With ωB97X-D3(BJ), we obtain for gaseous Ge(SiCl3)Cl3⁻ (doublet, anion of: trichloro(trichlorosilyl)germane) a ∠(Cl–Ge–Si)_max of 99 deg.